First-principles data

| Compound | Symmetry | System | Method | Remark | Result |
|---|---|---|---|---|---|
| Ba3HfZrO7 | Cmcm | - | hybrid DFT (HSE06) | - | computed electronic band gap 4.90 eV |
| SrPtTeO6 | P312 | neutral Sr(i), 27-site supercell | mBJ | - | computed largest E_g near the Fermi energy 1.700 eV; computed ε(lowest unoccupied) − ε(highest occupied) 1.700 eV |
| ZrPd5As | P4/mmm | neutral Va(As), 28-site supercell | r2SCAN+D3(BJ) | - | density of states within about 0.4 eV of the Fermi energy 0.242 states/eV per atom |
| Sb3Se4 | R-3m | - | r2SCAN+D3(BJ) | - | density of states within about 0.4 eV of the Fermi energy 0.374 states/eV per atom |
| RhAg2F8 | C2/m | (100) facet, 14.5-Å-thick slab | DFT (r2SCAN) | doubtful: the cells may be in different spin or electronic states, so their differences needn't come from the stated change | density of states within about 0.2 eV of the Fermi energy 0.504 states/eV per atom; spin polarisation in the vicinity of the Fermi level -59.23 % |
| CaAg2AlS4 | I-42m | neutral Va(Ag), 32-atom supercell, referenced to the pure elements | PET-OMAD-S (machine-learned potential) | - | ΔE_f 0.43 eV |
| Ag4MoWO8 | F-43m | - | DFT (PBEsol) | - | hole effective mass m_h* harmonically averaged over directions 2.173 m₀ |
| Mg4IrPtSi2 | P-6m2 | (11-20) facet, 10.5-Å-thick slab | hybrid DFT (HSE06) | doubtful: it includes the strain energy of another functional's geometry | specific surface energy 1.38 J/m2 |
| In4SbSe3 | I4/mmm | - | DFT (LDA) | doubtful: it includes the strain energy of another functional's geometry | formation energy per atom -0.41 eV/atom |
| NaRhS2 | P-3m1 | (11-20) facet, 7.2-Å-thick slab | DFT (PBEsol) | - | ionization potential 4.60 eV |
| Ca2Cu8SbAs3 | Amm2 | - | DFT (r2SCAN) | - | formation energy per atom -0.38 eV/atom |
| Mg5NbO6 | C2/m | - | DFT (r2SCAN) | - | cell volume per atom 9.7 Å³/atom |